DFT results

We ran DFT-PBE on Ir₃WO₈ in C2/m, monoclinic (-0.75% biaxial strain in the (100) plane) and found that its density of states within about 0.4 eV of the Fermi energy is 0.414 states/eV per atom. We ran GFN1-xTB (tight binding) on Pt₃TiS₆Se₂ in P3m1, trigonal and found that its density of states within about 0.4 eV of the Fermi energy is 0.621 states/eV per atom. We ran DFT (r2SCAN) on Al₉WTaTi in Fmm2, orthorhombic and found that its density of states within about 0.4 eV of the Fermi energy is 0.218 states/eV per atom. We ran PBE+D3(BJ) on W₃NbSe₅Te₃ in Cm, monoclinic (+1% biaxial strain in the (100) plane) (remark: doubtful) and found that its density of states within about 0.4 eV of the Fermi energy is 0.297 states/eV per atom. We ran DFT-PBE on CoGe2 in Cmce (+1% biaxial strain in the (001) plane, other dimensions held) and found that its density of states within about 0.4 eV of the Fermi energy is 0.423 states/eV per atom. When La4AgHgCu2Sb8 in I-42m is calculated with DFT-PBE (remark: doubtful), the density of states within about 0.4 eV of the Fermi energy is 0.214 states/eV per atom. When Ta₅Zr₂TiSi₄ in Cmm2, orthorhombic (-3% uniaxial strain along [010], other dimensions held) is calculated with DFT (LDA), the density of states within about 0.4 eV of the Fermi energy is 0.563 states/eV per atom, the strain-induced change in total energy is 17.11 meV per atom and the σ_uniaxial (tensile > 0) is -12.06 GPa. When Al₈Cu₃Pt in C222, orthorhombic (-2% biaxial strain in the (100) plane) is calculated with DFT-PBEsol, the density of states within about 0.4 eV of the Fermi energy is 0.389 states/eV per atom and the average in-plane stress (σxx + σyy)/2 (tensile > 0) is -4.544 GPa.